Q: What does HSE06 give for Pt on Sc's site in ScAl7N8 [Cm] (an ordered alloy)?
A: The nearest-neighbour distance dNN of Pt (neighbour: N), charge 0 is 2.07 Å, the magnitude of the Pt displacement from its lattice site for defect charge 0 is 0.10 Å, the nearest-neighbour distance dNN of Pt (neighbour: N), charge -1 is 2.07 Å, the magnitude of the Pt displacement from its lattice site for defect charge -1 is 0.38 Å, the nearest-neighbour distance dNN of Pt (neighbour: N), charge -2 is 2.06 Å and the magnitude of the Pt displacement from its lattice site for defect charge -2 is 0.52 Å.

Task: estimate the HSE06 result for Pt on C's site in Si2CN4 [Aea2].
Answer: nearest-neighbour distance dNN of Pt (neighbour: N), charge +1 1.73 Å, magnitude of the Pt displacement from its lattice site for defect charge +1 0.97 Å, nearest-neighbour distance dNN of Pt (neighbour: N), charge 0 1.69 Å, magnitude of the Pt displacement from its lattice site for defect charge 0 0.36 Å, nearest-neighbour distance dNN of Pt (neighbour: N), charge -1 1.74 Å and magnitude of the Pt displacement from its lattice site for defect charge -1 0.47 Å